Within rev-vdW-DF2, Al(CH3CH(CH2)CH3)3 adsorbed on the Al-terminated RuAl(100) surface is found to have a minimum bond length from adsorbed-species hydrogen to surface aluminum of 2.01 Å.